With DFT-r2SCAN, we obtain for potassium chromate (space group C2/m, monoclinic) a ΔHf of -2.1 eV/atom. When K2CrO4 (Pnma) is measured, the formation enthalpy is -1404 kJ/mol (298 K).

Calculations on gold oxychloride (space group Pmmn, orthorhombic) with optB86b-vdW yield a ΔHf of -0.1 eV/atom.

Calculations on strontium oxide (space group Imm2, orthorhombic) with DFT-r2SCAN yield a ΔHf of -2.8 eV/atom. Measurements on SrO (Fm-3m) find a formation enthalpy of -592 kJ/mol (298 K).

With DFT-PBE, we obtain for ScNi5 (space group P6/mmm) a ΔHf of -0.3 eV/atom.

With DFT-r2SCAN, we obtain for Ni2ZnSe (space group I4/mmm) a ΔHf of 0.1 eV/atom.

With r²SCAN+U, we obtain for quadruple perovskite BiMn7O12 (space group Cm, monoclinic) a ΔHf of -1.9 eV/atom.

With r²SCAN+rVV10, we obtain for radium bromide (space group P42/mnm, tetragonal) a ΔHf of -2.3 eV/atom.

Calculations on CeSc4Al5 (space group R-3m, rhombohedral) with DFT-r2SCAN yield a ΔHf of -0.4 eV/atom.

With DFT-r2SCAN, we obtain for magnesium silver antimonide (space group Cmcm, orthorhombic) a ΔHf of -0.2 eV/atom.

With r²SCANh, we obtain for rubidium tantalate (space group Amm2, orthorhombic) a ΔHf of -2.8 eV/atom.

Calculations on Sr7Co2O10 (space group Immm) with DFT-r2SCAN yield a ΔHf of -2.5 eV/atom.

With DFT-HSE06, we obtain for LaAlF6 (space group R-3m, rhombohedral) a ΔHf of -4.0 eV/atom.

With DFT-PBE, we obtain for MnV2O5 (space group Cmcm) a ΔHf of -2.1 eV/atom.

Calculations on cobalt(II) oxide (space group C2/m, monoclinic) with r²SCAN+U+rVV10 yield a ΔHf of -1.1 eV/atom. Measurements on CoO (cubic, Fm-3m) find a formation enthalpy of -239.3 kJ/mol (298 K).

Calculations on CsAuAs2 (space group R-3, rhombohedral) with DFT-r2SCAN yield a ΔHf of -0.5 eV/atom.

With DFT-PBE, we obtain for Ta3V2Si3C (space group P63/mcm) a ΔHf of -0.7 eV/atom.

With r²SCAN+D4, we obtain for W3O2Cl14 (space group P-1, triclinic) a ΔHf of -1.3 eV/atom.

Calculations on La5Cr3Tc3O18 (space group P1, triclinic) with r²SCAN+U yield a ΔHf of -2.9 eV/atom.

Calculations on NiSc7Cl12 (space group R-3) with r²SCAN+U yield a ΔHf of -2.0 eV/atom.

Calculations on K2PdPt2Se4 (space group Fmmm, orthorhombic) with DFT-r2SCAN yield a ΔHf of -0.8 eV/atom.

With DFT-r2SCAN, we obtain for Y3Tl5 (space group Cmcm, orthorhombic) a ΔHf of -0.4 eV/atom.

Calculations on PtSnTe (space group Pmn21) with r²SCAN+rVV10 yield a ΔHf of -0.6 eV/atom.

With DFT-PBE, we obtain for La2Cu2SeS3 (space group P21, monoclinic) (spin-unpolarized) a ΔHf of -1.4 eV/atom.

With r²SCAN+rVV10, we obtain for Ba4Fe2Te4Br5 (space group I4/m) a ΔHf of -1.7 eV/atom.

Calculations on LiCu3Si (space group P4/nmm) with DFT-r2SCAN yield a ΔHf of -0.2 eV/atom.

Calculations on SrPd2Zn2 (space group I4/mmm, tetragonal) with r²SCAN+rVV10 yield a ΔHf of -0.5 eV/atom.

With DFT-r2SCAN, we obtain for Lu4Ag4O9 (space group Cm, monoclinic) a ΔHf of -2.3 eV/atom.

Calculations on CoV2O5F2 (space group C2/m, monoclinic) with r²SCAN+U yield a ΔHf of -2.3 eV/atom.

With r²SCAN+rVV10, we obtain for Sr2Bi2Sn3I10 (space group R-3m) a ΔHf of -0.9 eV/atom.

Calculations on CaLu2HfO6 (space group Pc, monoclinic) with DFT-r2SCAN yield a ΔHf of -3.7 eV/atom.

With DFT-HSE06, we obtain for Na2BaHfSi2O8 (space group P-3) a ΔHf of -2.9 eV/atom.

Calculations on zinc phosphorus trisulfide (space group C2, monoclinic) with r²SCAN+rVV10 yield a ΔHf of -0.5 eV/atom.